r2SCAN+rVV10 predicts that the removal of one surface atom as RhI(g) on I-covered Rh(111) at a coverage of 8.0 I atoms/nm², starting from the clean surface (simulation cell with a 0.75 nm² cross-section parallel to the surface) (remark: not checked against measurements; an upper bound; r2SCAN+rVV10's magnetism here may be an artefact) has a removal energy (at the easiest site found, with any ligands taken from the surface) of 4.94 eV.
ωB97X-D3(BJ) gives gaseous triplet CuH(acac)I (acac: acetylacetonate) (remark: a species has a lower, rearranged form; a species is a high-lying triplet, not what would really form) a dipole moment of 6.16 D.
HSE06 predicts that Hf on La's site next to N on O's site in hexagonal La2O3 in P-3m1 (charge +1, spin 1/2, on the O site with 6 La at a mean 2.73 Å, about C1 symmetry, nucleus: La with 6 O at 2.36 to 2.77 Å and 1 N at 2.65 Å, 2.65 Å from the atom with the most spin) (remark: this charge is never the stable one) has a net spin on the atom (in its Voronoi cell) of 0.039 electrons, a net s spin on the atom (in its PAW sphere) of 0.004 electrons, a net p spin on the atom (in its PAW sphere) of 0.016 electrons, a net d spin on the atom (in its PAW sphere) of 0.009 electrons and a net f spin on the atom (in its PAW sphere) of 0.005 electrons.
r2SCAN predicts that an O vacancy in amorphous In-Y oxide (In:Y = 5:1) (mean over sites, Fermi level at the conduction band minimum, against ½O2) (remark: a learned potential made the glass; not checked against measurements) has a formation energy (charge +2) of 2.80 eV.
r2SCAN ΔSCF predicts that an O atom (bonded to 1 Al at 1.71 Å and 2 Zr at 1.99 to 2.74 Å; bonded to the added Al; 2.1 Å into the monoclinic ZrO2(010) from the electrode's outer plane) at Al on Ti's site (1.0 Å outside the electrode's outer plane) in a stack of monoclinic ZrO2(010) between TiN(001) electrodes with 5.5 more O per nm² (remark: atoms' shifts narrowly missed their lab check; one small model of the interface; atoms move off their sites; the oxide's binding energies are probably too high) has a core-level O 1s binding energy (from the Fermi level, calibrated to one measured line) of 530.34 eV.
r2SCAN on r2SCAN+rVV10 geometries gives intact adsorbed aniline on AlN(0001) with a 3:4 ratio of adsorbed F to top-layer Al (1.00 nm⁻² coverage) (remark: the slab has an unscreened polarization field; a bond of the surface opens) a shift of the vacuum level by the adsorbate (relative to the adsorbate-free surface) of -0.30 eV.
RPBE on rescaled PBEsol geometries predicts that Ni in Fm-3m (remark: not checked against measurements) has a bulk ballistic conductance per area at 300 K (along [10-1]) of 1.74 ×10¹⁵ S/m².
r2SCAN predicts that an O atom (bonded to 1 In and 2 Ga; 3.59 Å from the defect) at an O vacancy with one H 2.1 Å away (charge -1; as H on metal; the missing O was bonded to 1 In and 2 Ga; the metals nearest to the vacant site are Ga at 1.6 Å, Ga at 1.6 Å, In at 2.3 Å, Ga at 3.5 Å and Ga at 3.8 Å) in amorphous In-Ga-Zn-O (In:Ga:Zn = 2:3:1) (remark: such values missed their lab check; a learned potential made the glass; metals trap two of the electrons, and in HSE06 such forms are almost never as stable as charge +1) has a quadrupole coupling C_Q of ¹⁷O of 4.84 MHz and a field-gradient asymmetry η of 0.51.